Simulation summary

| Compound | Symmetry | Case | Functional | Remark | Result |
|---|---|---|---|---|---|
| a-InGaZnO (In:Ga:Zn = 2:1:3) | - | Ga atom (neighbours O at 1.81, 1.85, 1.87 and 1.88 Å; nearest metal Zn at 2.88 Å), pristine, quenched model 4 | HSE06 ΔSCF on r2SCAN geometries | not checked against measurements; a learned potential made the glass | Ga 2p chemical shift in binding energy, referenced to the average of all Ga sites in the defect-free film -0.23 eV |
| a-InGaZnO (In:Ga:Zn = 1:3:2) | - | Ga atom (with a share of the trapped electrons; neighbours O at 1.84, 1.90 and 2.18 Å; H at 1.84 Å; nearest metal Ga at 2.38 Å; 1.49 Å from the defect) at an O vacancy holding one H (charge -1; as H on metal; the missing O was bonded to 2 Ga and 1 Zn; nearest metals Ga at 1.5 Å, Ga at 1.7 Å, Zn at 2.3 Å, Ga at 3.2 Å and Ga at 3.3 Å) | r2SCAN ΔSCF | not checked against measurements; a learned potential made the glass; metals trap two of the electrons, and in HSE06 such forms are almost never as stable as charge +1; without the cell's charged background, about 0.2 eV higher per unit of positive charge | Ga 2p chemical shift in binding energy, referenced to the average of all Ga sites in the defect-free film -0.56 eV |
| amorphous In-Ga-Zn oxide (In:Ga:Zn = 1:2:1) | - | Ga atom (with a share of the trapped electrons; neighbours O at 1.90, 1.93, 2.12 and 2.31 Å; nearest metal Ga at 2.70 Å; 1.53 Å from the defect) at an O vacancy (charge 0; the missing O was bonded to 1 In and 2 Ga; nearest metals Ga at 1.5 Å, Ga at 1.6 Å, In at 2.3 Å, Zn at 2.9 Å and Zn at 2.9 Å) | HSE06 ΔSCF on r2SCAN geometries | not checked against measurements; a learned potential made the glass | Ga 2p chemical shift in binding energy, referenced to the average of all Ga sites in the defect-free film -0.34 eV |
| a-InGaZnO (In:Ga:Zn = 3:1:1) | - | Ga atom (with a share of the trapped electrons; neighbours O at 1.83, 1.86 and 1.86 Å; nearest metal In at 2.76 Å; 1.73 Å from the defect) at an O vacancy (charge 0; the missing O was bonded to 2 In and 1 Ga; nearest metals In at 1.6 Å, Ga at 1.7 Å, In at 2.2 Å, In at 3.1 Å and Zn at 3.5 Å) | LAK ΔSCF on r2SCAN geometries | not checked against measurements; a learned potential made the glass | Ga 2p chemical shift in binding energy, referenced to the average of all Ga sites in the defect-free film -0.41 eV |
| amorphous Ga-Zn mixed oxide with a molar Ga-to-Zn ratio of 1:2 | - | Ga atom (with a share of the trapped electrons; neighbours O at 1.89, 1.93 and 1.96 Å; nearest metal Ga at 2.52 Å; 1.64 Å from the defect) at an O vacancy with one H 2.8 Å away (charge -1; as H on metal; the missing O was bonded to 3 Ga; the metals nearest to the vacant site are Ga at 1.5 Å, Ga at 1.6 Å, Ga at 2.5 Å, Zn at 3.3 Å and Zn at 3.7 Å) | LAK ΔSCF on r2SCAN geometries | not checked against measurements; a learned potential made the glass; metals trap two of the electrons, and in HSE06 such forms are almost never as stable as charge +1; without the cell's charged background, about 0.2 eV higher per unit of positive charge | Ga 2p chemical shift in binding energy, referenced to the average of all Ga sites in the defect-free film -0.20 eV |
| a-InGaZnO (In:Ga:Zn = 2:3:1) | - | Ga atom (with a share of the trapped electrons; neighbours O at 1.93, 1.95 and 1.99 Å; nearest metal Zn at 2.51 Å; 1.77 Å from the defect) at an O vacancy with one H 3.9 Å away (charge -1; as H on metal; the missing O was bonded to 1 In, 2 Ga and 1 Zn; the metals nearest to the vacant site are Zn at 1.5 Å, Ga at 1.8 Å, Ga at 2.1 Å, Zn at 2.6 Å and In at 3.6 Å) | LAK ΔSCF on r2SCAN geometries | not checked against measurements; a learned potential made the glass; metals trap two of the electrons, and in HSE06 such forms are almost never as stable as charge +1; without the cell's charged background, about 0.2 eV higher per unit of positive charge | Ga 2p chemical shift in binding energy, referenced to the average of all Ga sites in the defect-free film -1.01 eV |
| amorphous Al2O3 layer on beta-Ga2O3(-201) | - | Ga atom (bonded to 5 O at 1.81 to 2.09 Å; 2.5 Å from the defect's centre; 0.1 Å into the β-Ga2O3 from the interface) at interstitial H (charge +1; 0.1 Å into the amorphous Al2O3 from the interface) in a stack | PBEsol ΔSCF on HSE06 geometries | atoms' shifts narrowly missed their lab check; one small model of the interface; the glass has partly ordered | Ga 2p binding-energy shift (ΔE_B) with respect to the average line in the β-Ga2O3 without the defect 0.90 eV; initial-state part of the Ga 2p shift (relative to the mean line inside the β-Ga2O3 without the defect) 0.91 eV; final-state (screening) part of the Ga 2p shift (relative to the mean line inside the β-Ga2O3 without the defect) -0.01 eV |
| amorphous In-Ga oxide (In:Ga = 3:1) | - | random atom, defect-free | LAK ΔSCF on r2SCAN geometries | not checked against measurements; a learned potential made the glass | mean Ga 2p core-level binding-energy shift over 16 sites (relative to the Ga mean in the defect-free film) -0.06 eV; Ga 2p binding energy minus its mean over Ga atoms in the defect-free film, lowest of 16 sites -0.39 eV; ΔBE(Ga 2p) relative to the Ga mean in the defect-free film (max of 16 sites) 0.29 eV; Ga 2p binding energy shift scatter (1σ, 16 sites) 0.23 eV; average Ga 2p chemical shift for gallium bonded to 4 O (9 sites, relative to the mean gallium binding energy in the defect-free film) -0.05 eV; average Ga 2p chemical shift for gallium bonded to 5 O (6 sites, relative to the mean gallium binding energy in the defect-free film) -0.06 eV |
| polar-oriented GaN with SiO2 overlayers | - | Ga atom (bonded to 2 N at 1.87 to 1.91 Å, 1 O at 1.93 Å and 1 F at 2.08 Å; bonded to the added F; 0.7 Å into the GaN from the interface at the Ga face (0001) of GaN) at an N vacancy with added F (charge +2; 1.4 Å into the GaN from the interface at the Ga face (0001) of GaN) in a stack | r2SCAN ΔSCF on HSE06 geometries | atoms' shifts narrowly missed their lab check; one small model of the interface; a final state kept from drawing electrons into an empty level | Ga 2p CLS vs. the mean BE in the defect-free GaN interior 2.18 eV |
| a-InGaZnO (In:Ga:Zn = 3:1:2) | - | Ga atom (with a share of the trapped electrons; neighbours O at 1.88, 1.90 and 1.93 Å; nearest metal Zn at 2.41 Å; 2.97 Å from the defect) at interstitial H (charge -1; as a hydroxyl; nearest metals Ga at 2.3 Å, In at 2.6 Å, In at 2.8 Å, In at 2.8 Å and Ga at 3.0 Å) | LAK ΔSCF on r2SCAN geometries | not checked against measurements; a learned potential made the glass; it may ionize in a larger cell; metals trap two of the electrons, and in HSE06 such forms are almost never as stable as charge +1; without the cell's charged background, about 0.2 eV higher per unit of positive charge | Ga 2p chemical shift in binding energy, referenced to the average of all Ga sites in the defect-free film -0.83 eV |
| α-Al2O3 | R-3c | Ga on Al's site next to Hf on Al's site, charge -1, atom: Ga with 3 O at 1.93 Å, part of the defect | r2SCAN ΔSCF | such values missed their lab check, which had only other elements | Ga 2p XPS chemical shift vs. Ga on the Al site (q = 0) -2.16 eV; initial-state contribution to the Ga 2p core-level shift relative to substitutional Ga on the Al site in charge state 0 -1.57 eV; core-hole screening contribution to the Ga 2p binding-energy shift with respect to substitutional Ga_Al with charge 0 -0.59 eV |
| amorphous In-Ga oxide (In:Ga = 1:2) | - | Ga atom (with a share of the trapped electrons; neighbours O at 1.83, 1.92 and 1.98 Å; nearest metal Ga at 2.47 Å; 1.69 Å from the defect) at an O vacancy (charge 0; the missing O was bonded to 2 Ga; nearest metals Ga at 1.6 Å, Ga at 1.7 Å, Ga at 2.6 Å, In at 3.3 Å and In at 3.5 Å) | HSE06 ΔSCF on r2SCAN geometries | not checked against measurements; a learned potential made the glass | Ga 2p chemical shift in binding energy, referenced to the average of all Ga sites in the defect-free film -0.20 eV |
| a-InGaZnO (In:Ga:Zn = 3:2:1) | - | Ga atom (neighbours O at 1.80, 1.85, 1.87 and 1.93 Å; nearest metal In at 3.11 Å; 2.45 Å from the defect) at interstitial H (charge +1; as a hydroxyl; nearest metals Ga at 2.4 Å, Zn at 2.7 Å, In at 2.7 Å, Ga at 2.8 Å and In at 3.2 Å) | HSE06 ΔSCF on r2SCAN geometries | not checked against measurements; a learned potential made the glass; without the cell's charged background, about 0.2 eV higher per unit of positive charge | Ga 2p chemical shift in binding energy, referenced to the average of all Ga sites in the defect-free film 0.44 eV |
| amorphous In-Ga oxide (In:Ga = 2:1) | - | Ga atom (neighbours O at 1.82, 1.86 and 1.90 Å; H at 1.53 Å; nearest metal In at 3.00 Å; 1.53 Å from the defect) at an O vacancy holding one H (charge -1; as H on metal; the missing O was bonded to 2 In and 2 Ga; nearest metals In at 1.6 Å, In at 2.0 Å, Ga at 2.2 Å, Ga at 3.0 Å and Ga at 3.3 Å) | HSE06 ΔSCF on r2SCAN geometries | not checked against measurements; a learned potential made the glass; it may ionize in a larger cell; metals trap two of the electrons, and in HSE06 such forms are almost never as stable as charge +1; includes a lasting rearrangement of the glass; without the cell's charged background, about 0.2 eV higher per unit of positive charge | Ga 2p chemical shift in binding energy, referenced to the average of all Ga sites in the defect-free film -0.64 eV |
| amorphous Ga-Zn mixed oxide with a molar Ga-to-Zn ratio of 2:1 | - | Ga atom (with a share of the trapped electrons; neighbours O at 1.87, 1.91 and 2.01 Å; nearest metal Ga at 2.43 Å; 1.79 Å from the defect) at an O vacancy (charge 0; the missing O was bonded to 2 Ga and 2 Zn; nearest metals Ga at 1.6 Å, Ga at 1.8 Å, Zn at 2.5 Å, Zn at 2.6 Å and Zn at 2.8 Å) | HSE06 ΔSCF on r2SCAN geometries | not checked against measurements; a learned potential made the glass | Ga 2p chemical shift in binding energy, referenced to the average of all Ga sites in the defect-free film -0.19 eV |
| a-InGaZnO (In:Ga:Zn = 2:1:1) | - | Ga atom (neighbours O at 1.86, 1.91, 1.96 and 1.97 Å; H at 1.79 Å; nearest metal Zn at 2.88 Å; 1.7 Å from the defect) at an O vacancy holding two H (charge +2; as one H on metal and a hydroxyl; the missing O was bonded to 1 In, 2 Ga and 1 Zn; nearest metals Ga at 1.7 Å, Zn at 2.0 Å, In at 2.2 Å, Ga at 2.9 Å and In at 3.8 Å) | LAK ΔSCF on r2SCAN geometries | not checked against measurements; a learned potential made the glass; without the cell's charged background, about 0.2 eV higher per unit of positive charge | Ga 2p chemical shift in binding energy, referenced to the average of all Ga sites in the defect-free film 0.47 eV |
| amorphous Ga-Zn mixed oxide with a molar Ga-to-Zn ratio of 5:1 | - | Ga atom (with a share of the trapped electrons; neighbours O at 1.87, 1.90 and 1.91 Å; nearest metal Ga at 2.65 Å; 1.56 Å from the defect) at an O vacancy (charge 0; the missing O was bonded to 3 Ga; nearest metals Ga at 1.5 Å, Ga at 1.6 Å, Ga at 2.2 Å, Ga at 3.1 Å and Zn at 3.5 Å) | r2SCAN ΔSCF | not checked against measurements; a learned potential made the glass | Ga 2p chemical shift in binding energy, referenced to the average of all Ga sites in the defect-free film -1.03 eV |
| amorphous In-Ga-Zn oxide (In:Ga:Zn = 1:4:1) | - | Ga atom (with a share of the trapped electrons; neighbours O at 1.93, 1.94 and 1.94 Å; nearest metal Ga at 2.42 Å; 5.1 Å from the defect) at an O vacancy holding one H (charge -1; as H on metal; the missing O was bonded to 2 Ga; nearest metals Ga at 1.9 Å, Ga at 2.3 Å, Zn at 2.6 Å, Ga at 2.9 Å and Zn at 3.0 Å) | r2SCAN ΔSCF | not checked against measurements; a learned potential made the glass; metals trap two of the electrons, and in HSE06 such forms are almost never as stable as charge +1; without the cell's charged background, about 0.2 eV higher per unit of positive charge | Ga 2p chemical shift in binding energy, referenced to the average of all Ga sites in the defect-free film -0.23 eV |
| baddeleyite (ZrO2) | - | gallium–aluminum defect pair (Ga_Zr–Al_Zr), charge 0, atom: Ga with 5 O at 1.87 to 2.31 Å, part of the defect | r2SCAN ΔSCF | such values missed their lab check, which had only other elements | Ga 2p XPS chemical shift vs. Ga on the Zr site (q = -1) 0.36 eV; initial-state contribution to the Ga 2p core-level shift relative to substitutional Ga on the Zr site in charge state -1 0.33 eV; core-hole screening contribution to the Ga 2p binding-energy shift with respect to substitutional Ga_Zr with charge -1 0.03 eV |
| a-Al2O3 on a-InGaZn4O7 | - | Ga atom (bonded to 4 O at 1.82 to 1.86 Å; 2.9 Å from the defect's centre; 0.5 Å into the amorphous InGaZn4O7 from the interface) at interstitial O (charge 0; 0.3 Å into the amorphous Al2O3 from the interface) in a stack | r2SCAN ΔSCF on HSE06 geometries | atoms' shifts narrowly missed their lab check; one small model of the interface | E_B − ⟨E_B⟩ for Ga 2p (average taken inside the amorphous InGaZn4O7 without the defect) 0.39 eV |
| Al0.25Ga0.75N/GaN(0001) with the Al0.25Ga0.75N coherently strained to the substrate | - | Ga atom (bonded to 3 N at 1.93 to 1.94 Å; 2.0 Å from the defect's centre; 6.2 Å into the GaN from the interface at the Ga face (0001) of GaN) at an N vacancy (charge +1; 6.2 Å into the GaN from the interface at the N face (000-1) of GaN) in a stack | HSE06 ΔSCF | atoms' shifts narrowly missed their lab check; one small model of the interface; the alloy is an ordered stand-in | Ga 2p CLS vs. the mean BE in the defect-free GaN interior 0.60 eV |
| a-HfO2 on a-InGaZnO4 | - | Ga atom (bonded to 4 O at 1.79 to 1.92 Å; 2.7 Å from the defect's centre; 6.8 Å into the amorphous InGaZnO4 from the interface) at an O vacancy (charge +2; 6.3 Å into the amorphous InGaZnO4 from the interface) in a stack | PBEsol ΔSCF on HSE06 geometries | atoms' shifts narrowly missed their lab check; one small model of the interface; includes a wider rearrangement of the stack; atoms move off their sites | defect-induced shift in the Ga 2p binding energy of the same atom 0.26 eV; Ga 2p initial-state shift referenced to the same atom without the defect 0.37 eV; final-state term of ΔE_B(Ga 2p) relative to the same atom in the defect-free model -0.11 eV |
| amorphous In-Ga mixed oxide with a molar In-to-Ga ratio of 1:5 | - | Ga atom (neighbours O at 1.82, 1.82, 1.84 and 1.89 Å; nearest metal Ga at 3.15 Å), pristine, quenched model 6 | LAK ΔSCF on r2SCAN geometries | not checked against measurements; a learned potential made the glass | Ga 2p chemical shift in binding energy, referenced to the average of all Ga sites in the defect-free film 0.12 eV |
| a-SiO2 on a-InGaZnO4 | - | Ga atom (bonded to 4 O at 1.81 to 1.90 Å; 4.0 Å from the defect's centre; 3.0 Å into the amorphous InGaZnO4 from the interface) at an O vacancy with added H (charge +3; 3.0 Å into the amorphous InGaZnO4 from the interface) in a stack | r2SCAN ΔSCF on HSE06 geometries | atoms' shifts narrowly missed their lab check; one small model of the interface; includes a wider rearrangement of the stack; an unsure alignment; atoms move off their sites; the passivant doesn't stay bonded at the defect | defect-induced shift in the Ga 2p binding energy of the same atom 0.02 eV |
| Al2O3 on Al0.25Ga0.75N(0001) | - | Ga atom (bonded to 4 N at 1.92 to 1.97 Å; 3.7 Å from the defect's centre; 4.1 Å into the Al0.25Ga0.75N from the interface at the N face (000-1) of Al0.25Ga0.75N) at interstitial H (charge -1; 4.8 Å into the Al0.25Ga0.75N from the interface at the N face (000-1) of Al0.25Ga0.75N) in a stack | PBEsol ΔSCF on HSE06 geometries | atoms' shifts narrowly missed their lab check; one small model of the interface; the glass has partly ordered | Ga 2p CLS vs. the mean BE in the defect-free Al0.25Ga0.75N interior -0.38 eV; Ga 2p binding energy shift due to initial-state effects, relative to the line averaged over the Al0.25Ga0.75N interior before the defect is introduced -0.38 eV; core-hole screening term in the gallium 2p photoemission shift from the mean line inside the Al0.25Ga0.75N before the defect is introduced 0.00 eV |
| HfO2 on (0001)-oriented GaN | - | Ga atom (bonded to 3 N at 1.87 to 1.88 Å; 0.0 Å from the defect's centre; 1.2 Å into the GaN from the interface at the Ga face (0001) of GaN) at a Ga dangling bond (backed by three N) (charge +1; 1.2 Å into the GaN from the interface at the Ga face (0001) of GaN) in a stack | HSE06 ΔSCF | atoms' shifts narrowly missed their lab check; one small model of the interface | Ga 2p CLS vs. the mean BE in the defect-free GaN interior 1.38 eV |
| amorphous Ga2O3 | - | Ga atom (neighbours O at 1.83, 1.85, 1.86, 1.93 and 2.31 Å; nearest metal Ga at 2.94 Å; 1.93 Å from the defect) at an O vacancy (charge +2; the missing O was bonded to 3 Ga; nearest metals Ga at 1.9 Å, Ga at 2.2 Å, Ga at 2.9 Å, Ga at 3.0 Å and Ga at 3.2 Å) | r2SCAN ΔSCF | not checked against measurements; a learned potential made the glass; includes a lasting rearrangement of the glass; without the cell's charged background, about 0.2 eV higher per unit of positive charge | Ga 2p chemical shift in binding energy, referenced to the average of all Ga sites in the defect-free film 0.46 eV |
| bixbyite In2O3 | Ia-3 | titanium–gallium defect pair (Ti_In–Ga_In), charge +1, on the In site with 6 O at 2.13 to 2.23 Å, atom: Ga with 5 O at 1.97 to 2.06 Å, part of the defect | r2SCAN ΔSCF | such values missed their lab check, which had only other elements | Ga 2p XPS chemical shift vs. Ga on the In site (q = 0) 0.53 eV; initial-state contribution to the Ga 2p core-level shift relative to substitutional Ga on the In site in charge state 0 0.56 eV; core-hole screening contribution to the Ga 2p binding-energy shift with respect to substitutional Ga_In with charge 0 -0.03 eV |
| Ge-I | - | phosphorus–gallium defect pair (P_Ge–Ga_Ge), at the measured lattice, charge 0, atom: Ga with 1 P at 2.41 Å and 3 Ge at 2.43 to 2.44 Å, part of the defect | PBEsol ΔSCF on r2SCAN geometries | such values missed their lab check, which had only other elements; one k-point can split like atoms by about 0.3 eV | Ga 2p XPS chemical shift vs. Ga on the Ge site (q = -1) 0.49 eV |
| non-crystalline InGaZnO4 formed by cooling at 3 kelvin per picosecond | - | Ga atom (neighbours O at 1.81, 1.84, 1.85 and 1.91 Å; nearest metal In at 3.10 Å; 2.43 Å from the defect) at interstitial H (charge +1; as a hydroxyl; nearest metals Ga at 2.4 Å, Zn at 2.5 Å, In at 2.9 Å, Zn at 3.0 Å and Ga at 3.3 Å) | LAK ΔSCF on r2SCAN geometries | not checked against measurements; a learned potential made the glass; without the cell's charged background, about 0.2 eV higher per unit of positive charge | Ga 2p chemical shift in binding energy, referenced to the average of all Ga sites in the defect-free film 0.49 eV |
| CuAu-I ordered InGaAs2 | P-4m2 | vacancy–sulfur defect pair (v_Ga–S_As), In and Ga in alternate (001) planes (the real alloy is mostly random), charge -2, atom: Ga with 1 S at 2.35 Å and 3 As at 2.46 to 2.48 Å, 2.4 Å from the defect | HSE06 ΔSCF on r2SCAN geometries | such values missed their lab check, which had only other elements; one k-point can split like atoms by about 0.3 eV | Ga 2p BE shift vs. pristine crystal -0.17 eV |
| Al2O3 on Ga-terminated GaSb(001) | - | Ga atom (bonded to 2 O at 1.95 Å and 1 Sb at 2.61 Å; 0.4 Å into the GaSb from the interface) in a stack | r2SCAN ΔSCF on HSE06 geometries | atoms' shifts narrowly missed their lab check; one small model of the interface | Ga 2p binding energy shift relative to the average inside the GaSb layer 0.76 eV |